Computed values

Q: What does r²SCAN + a Boltzmann size-effect model give for CrB-type ScSi in Cmcm ((001) top surface, current along [100], single crystal with fully diffuse surfaces) (remark: not checked against measurements; its bulk resistivity comes from a calculation that missed its lab check)?
A: The square-wire resistivity at 295 K (5 nm wide) is 153 μΩ cm, the square-wire resistivity at 295 K (10 nm wide) is 99.3 μΩ cm and the square-wire resistivity at 295 K (20 nm wide) is 72.4 μΩ cm.

Q: What does r²SCAN ΔSCF on r²SCAN+rVV10 geometries give for a surface Ti atom (bonded to 5 N, and to O of the adsorbate; level with the adsorbate-free surface's top heavy atom; one of 3 alike) beside reacted MeSO3H (split into CH3O2S (on Ti) and OH (on Ti)) on clean TiN(100) (at a coverage of 0.86/nm²) (remark: its lab check passed, but had no case like this; other products may be lower)?
A: The core-level Ti 2p3/2 binding-energy shift (relative to the substrate's own line) is 0.43 eV, the initial-state part of the Ti 2p3/2 shift (relative to the substrate's own line) is 0.54 eV and the final-state (screening) part of the Ti 2p3/2 shift (relative to the substrate's own line) is -0.11 eV.

Task: estimate the scalar-relativistic ωB97M-V result for the Mg + Ir system (two neutral atoms in free space) (lowest-lying state found, central collision (b = 0), energy in the centre-of-mass frame) (remark: not checked against measurements; lacks spin-orbit coupling, which matters here).
Answer: distance of closest approach (at 1 eV) 1.876 Å, distance of closest approach (at 3 eV) 1.752 Å, distance of closest approach (at 10 eV) 1.537 Å, distance of closest approach (at 30 eV) 1.285 Å and distance of closest approach (at 100 eV) 1.014 Å

Q: What does HSE06 on r²SCAN geometries give for an O atom (bonded to 1 In and 3 Zn; 3.18 Å from the defect) at an O vacancy (charge 0; the missing O was bonded to 3 In; nearest metals In at 1.7 Å, In at 2.0 Å, In at 2.6 Å, Zn at 3.3 Å and In at 3.6 Å) in amorphous phase of In-Ga-Zn-O with 3:1:1 cation stoichiometry (remark: such values missed their lab check; a learned potential made the glass)?
A: The quadrupole coupling C_Q of ¹⁷O is -3.58 MHz.

Q: What does r²SCAN+rVV10 give for a free-standing (111) slab of polar orthorhombic (Pca21) HfO2 with 5 cation layers (polarization along c, NH substituted for O on both surfaces, 4 per surface per 45 Å² cell) (remark: not checked against measurements; sensitive to the arrangement of H)?
A: The vacuum level at the polarization's positive face minus that at its negative face is -1.62 eV and the change in ionisation energy from the bare film (from the bulk band edge, mean of both faces) is -1.80 eV.

Q: What does transition-state theory on PBE0-D3(BJ) give for the gas-phase reaction ScEt3 + NH3 → ScEt2(NH2) + C2H6 (remark: not checked against measurements; the reactants first form a complex; the barrier from the reactants' complex may be much higher)?
A: The log10 of the rate per molecule in s⁻¹ under 100 Pa of the co-reactant (300 °C) is 6.9 and the log10 of the rate per molecule in s⁻¹ under 100 Pa of the co-reactant (400 °C) is 6.3.

Task: estimate the optB88-vdW//rev-vdW-DF2 result for the reaction BHF2* → BHF* + F* on Ir(211) (remark: not checked against measurements).
Answer: reaction energy (each species adsorbed separately) 0.17 eV

Q: What does r²SCAN on HSE06 geometries give for Mg on Si's site next to N on O's site in α-quartz SiO2 in P3221 (charge 0, spin 1/2, about C1 symmetry, nucleus: Si with 4 O at 1.60 to 1.71 Å, 2.87 Å from the atom with the most spin)?
A: The net spin on the atom (in its Voronoi cell) is 0.007 electrons.

Q: What does DD-PBE0 on HSE06 geometries give for Au(Si) in β-Si3N4 (charge 0, spin 1/2, about C1 symmetry, nucleus: N with 3 Si at 1.73 to 1.74 Å, 2.67 Å from the atom with the most spin) (remark: the ground state is unsure)?
A: The isotropic ¹⁴N hyperfine coupling a is 3.73 MHz, the axial ¹⁴N hyperfine coupling b (A∥ = a + 2b) is 1.72 MHz, the quadrupole coupling eQVzz/h of ¹⁴N is -2.22 MHz and the net spin on the atom (in its Voronoi cell) is 0.029 electrons.

Q: What does optB88-vdW//rev-vdW-DF2 give for the reaction CHCHC* + O* → CCHC* + OH* on Ru(0001) (remark: not checked against measurements)?
A: The reaction energy (each species adsorbed separately) is 0.87 eV.

Task: estimate the DD-PBE0 + transition-state theory with r²SCAN prefactors result for an O vacancy in amorphous InGaZnO4 (cooled at 3 K/ps) (remark: a learned potential made the glass; not checked against measurements).
Answer: standard deviation over samples of the activation energy of the defect's diffusivity (charge +2, 100 to 400 °C) 0.27 eV

Task: estimate the HSE06-D3//r²SCAN+rVV10 result for CH3F/hydroxylated m-ZrO2(-111), bridging OH density 4.5 nm⁻² (coverage 0.75 × 10¹⁴ cm⁻², molecular state) (remark: not checked against measurements).
Answer: adsorption energy (negative if bound) -0.58 eV

Task: estimate the PBE0-D3(BJ)/SMD//B3LYP-D4 result for the Si(NHSiH3)F2-NHSiH3 + H3PO4 reaction in water (Si–N bond breaking, silicon nitride cluster model) (3 extra explicit H2O, [etchant] = 1 M, associative pathway) (remark: this method missed its lab check; the change with temperature is unreliable; ωB97M-V's Si-N barriers are far below those from measured etch rates).
Answer: log10 of the Eyring rate per bond in s⁻¹ (80 °C, 1 mol/L of etchant) 6.1 and log10 of the Eyring rate per bond in s⁻¹ (160 °C, 1 mol/L of etchant) 5.4

Q: What does PBE0-D3(BJ)/SMD//B3LYP-D4 give for the aqueous cleavage of the Ga-As bond of GaCl2(H2O)-AsH2 (a cluster model of GaAs) by HBr (3 further explicit waters, etchant at 1 mol/L, its parts already together, a path on which the metal first binds the new group) (remark: this method missed its lab check; includes the metal's uptake of water; the metal may hold too few waters)?
A: The Gibbs energy of the reactant complex relative to the separated reactants (25 °C) is 3.6 kJ/mol, the Gibbs energy of the first transition state relative to the separated reactants (H transfer, 25 °C) is 32.6 kJ/mol, the Gibbs energy of the first intermediate relative to the separated reactants (with the bond whole and no new group other than water on the metal, 25 °C) is 10.4 kJ/mol, the Gibbs energy of the second transition state relative to the separated reactants (Ga-Br forms, 25 °C) is 33.6 kJ/mol, the Gibbs energy of the second intermediate relative to the separated reactants (with the bond whole and a new group other than water on the metal, 25 °C) is 6.5 kJ/mol and the Gibbs energy of the product complex relative to the separated reactants (25 °C) is -15.2 kJ/mol.

Q: What does harmonic transition-state theory on r²SCAN+rVV10//rev-vdW-DF2 give for the reaction Ru(Me-amd)(CO)2* → Ru(Me-amd)(CO)* + CO* on Ru/Si-terminated CsCl-type RuSi(110) (Me-amd: N,N'-dimethylacetamidinate) (remark: the same calculation in rev-vdW-DF2 missed its lab check on barriers)?
A: The log10 of the forward rate constant in s⁻¹ (200 °C) is 5.2, the log10 of the forward rate constant in s⁻¹ (300 °C) is 6.9, the log10 of the forward rate constant in s⁻¹ (400 °C) is 8.0 and the log10 of the backward rate constant in s⁻¹ (300 °C, per site at unit coverages) is 4.6.

Task: estimate the PBE0-D3(BJ) result for gaseous [InH2I]2.
Answer: dipole moment 0.43 D, HOMO energy -7.66 eV, computed HOMO-LUMO gap 6.25 eV, zero-point energy 70.1 kJ/mol, standard entropy at 298 K 428 J/(mol K) and harmonic wavenumber of the strongest infrared band 549 cm-1